Calculated properties

| formula | space group | theory | remark | mixing energy relative to TaVGe and WVGe in the P4/nmm structure [meV atom⁻¹] |
|---|---|---|---|---|
| V4W3TaGe4 | I4mm, no. 107 | DFT-PBEsol | doubtful: the cell and its end members may not have kept one structure | 0.565 |